Compound & Symmetry & Case & Functional & Remark & Result \\
\hline
La3AuSi3 & Imm2, #44 & - & PBEsol & - & density ρ 6.91 g/cc; signed distance to the hull of all other phases (positive above) 37 meV atom⁻¹; total DOS at the Fermi energy 0.89 per eV per atom \\
LiPrP & P63/mmc, #194 & - & r2SCAN+rVV10 & - & modulus of elasticity in shear 55 GPa; elastic modulus 132 GPa \\
(0001) Mg2Ga2S5 surface & P-3m1, #164 & - & r2SCAN+rVV10 & - & specific surface energy 0.13 J/m^2 \\
Cu2IrO6 & Pnnm, #58 & - & r2SCAN & - & net spin moment 0.00 μB/atom \\
Fe7Si4O16 & P21/c & - & r2SCAN+U & - & surface V_O formation energy 4.41 eV \\
LiGeSbTe3 & P1 & neutral Te vacancy, Te-rich & r2SCAN+rVV10 & - & E_form 1.77 eV \\
CaLu2ZrN4 & Fmm2, #42 & - & r2SCAN & - & E_f -1.88 eV per atom \\
(001) ZnSnAsP surface & I212121, #24 & - & band alignment in G0W0 (on r2SCAN's bands) & - & G₀W₀ ionisation potential (IP) 5.73 eV; G0W0 electron affinity of the most stable surface 4.53 eV \\
CdSnAsP & Cc, #9 & - & r2SCAN+rVV10 & - & bulk modulus K 62 GPa \\
Rb2Ir3O8 & R-3m, #166 & - & r2SCAN & the magnetic order is undecided & net spin moment 0.00 μB/atom \\
Nb4GaC3 & P63/mmc, #194 & neutral C monovacancy & r2SCAN & - & total magnetic moment change ΔM upon vacancy formation 0.00 Bohr magnetons \\
Mg7Cd8BeSe8S8 & Cm, #8 & - & HSEsol & - & net spin moment 0.00 μB/atom \\
Cs2LiLuCl6 & Fm-3m, #225 & - & r2SCAN & - & computed energy gap 5.84 eV \\
Al2Si4O10(O2) & P-1, #2 & scheme: MBD-FI, parts: layers & HSE06+MBD-FI (on r2SCAN+rVV10's structures) & - & exfoliation energy at the HSE06+MBD-FI level 10.1 meV/Å² \\
Mo4Cr3 & I4/mmm, #139 & - & r2SCAN, for its lowest face & - & surface energy 2.48 J/m^2; Φ 3.91 eV \\
LaIn3 & Pm-3m, #221 & non-spin-polarized & r2SCAN & - & density ρ 7.41 g/cc; E_coh 3.37 eV per atom; total DOS at the Fermi energy 0.576 per eV per atom \\
BiBr2F & Immm, #71 & - & HSE06 & - & computed lowest direct bandgap 3.64 eV \\
CaAl2S4 & Imma & - & r2SCAN & - & hydrogenic acceptor binding energy 140.6 meV; acceptor Bohr radius 3.8 Å; hydrogenic donor ionization energy ED 23.2 meV; hydrogenic donor radius 23.6 Å; static relative permittivity εr screening a point charge 13.1 \\
ordered ZrIn0.8Al0.2 & P4/mmm, #123 & - & r2SCAN+rVV10 & - & net spin moment 0.00 μB/atom \\
Ca3C3Br2 & Cmcm & - & r2SCAN+rVV10 & - & density ρ 3.34 g/cc; signed distance to the hull of all other phases (positive above) -21 meV atom⁻¹; E_coh 5.16 eV per atom \\
KAsO3 & P-1, #2 & - & HSE06 & - & computed lowest direct bandgap 5.36 eV; computed band gap including spin-orbit coupling 5.36 eV \\
BaCu4As2 & R-3m, #166 & - & PBEsol & - & E_f -0.35 eV per atom \\
(001) YB2C2 surface & P4/mbm, #127 & - & PBEsol & - & WF 3.19 eV \\
CsCl-type TaMo & - & - & r2SCAN & - & atomic volume 16.6 Å^3/atom \\